First-principles data

crystal, system, method, remark, result
a 3-layer stack of WS2 in AbA BcB AbA stacking, "sites lettered from the bottom, anions in capitals", rev-vdW-DF2, not checked against measurements; this method probably binds layers somewhat too strongly, areal binding energy per interlayer interface 22.44 meV Å⁻²
missing W atom near the interface between an amorphous HfO2 overlayer and monolayer WSe2, "3.2 Å into the monolayer WSe2 from interface 2, at a site bonded to 6 Se", HISS, one site in one model; the carrier is trapped on other atoms nearby; not converged with the cell's size; a broken-symmetry spin state; the same calculation in HSE06 missed its lab check, effective Hubbard correlation energy U of the defect at charge -2 0.33 eV; effective Hubbard correlation energy U of the defect at charge -3 0.41 eV
cubic In2O3, "Hf(In)–Zn(In) complex, charge +1, spin 1/2, on the In site with 6 O at a mean 2.19 Å and the In site with 6 O at a mean 2.19 Å, about C1 symmetry, nucleus: In with 6 O at 2.12 to 2.43 Å, 2.43 Å from the atom with the most spin", PBEsol on HSE06 geometries, "a lower, rearranged state exists", ¹¹⁵In nuclear quadrupole coupling constant -103 MHz; ∫(ρ↑ − ρ↓) dV over the atom's Voronoi cell -0.001 electrons
Si-site P complexed with H in the vicinity of the interface between SiO2 and basal-plane 4H-SiC, "3.2 Å into the 4H-SiC from interface 1, the Si face, (0001), of 4H-SiC against SiO2", HISS, one site in one model; a metastable level in HSE06; the same calculation in HSE06 missed its lab check, Fermi level above the 4H-SiC VBM at which charge states +1 and 0 have equal formation energy 1.68 eV
reaction Al(C2H5)* + H* → Al* + C2H6* on Al-terminated D023-ZrAl3(110), -, harmonic transition-state theory on RPBE//rev-vdW-DF2, -, "log10 of the forward rate constant in s⁻¹ at 200 °C, per site at unit coverages -6.4; log10 of the forward rate constant in s⁻¹ at 300 °C, per site at unit coverages -2.9; log10 of the forward rate constant in s⁻¹ at 400 °C, per site at unit coverages -0.5; log10 of the reverse reaction rate per site in s⁻¹ at unit coverages and 300 °C -5.3"
the reaction CCHCHCHC* → CHCHCHC* + C* on Rh(100), -, harmonic transition-state theory on optB88-vdW//rev-vdW-DF2, the same calculation in rev-vdW-DF2 missed its lab check on barriers, log10(k_f/s⁻¹) at 200 °C 0.4; log10(k_f/s⁻¹) at 300 °C 2.6; log10(k_f/s⁻¹) at 400 °C 4.2; log10 of the reverse reaction rate per site in s⁻¹ at unit coverages and 300 °C 0.1
polar orthorhombic HfO2 (space group 29) with cation-site Sr at 3.12% and compensating O vacancies on 1.56% of the O sublattice, "(001) film at +2% biaxial strain, one quasi-random Hf31SrO63 cell", r2SCAN+rVV10, -, average polar anion displacement relative to the fluorite structure 0.258 Å
"loss of one H atom from adsorbed NH2 to the Ir(100) surface, leaving NH* and H*", -, harmonic transition-state theory on rev-vdW-DF2, this method missed its lab check on barriers, log10(k_f/s⁻¹) at 200 °C 2.4; log10(k_f/s⁻¹) at 300 °C 4.4; log10(k_f/s⁻¹) at 400 °C 5.7; log10 of the reverse reaction rate per site in s⁻¹ at unit coverages and 300 °C 4.1